First-principles data

Within PBE, Zn_Ga (site 4 of 5) in rhombohedral Ga5In2P7 (space group R3m, No. 160) (6.67% Zn) is found to have an a-axis lattice constant of 3.968 Å, a c-axis length of 68.73 Å, a mean dopant–neighbour distance over the 4 closest atoms of 2.397 Å and a relative change in volume per atom of -0.435 %.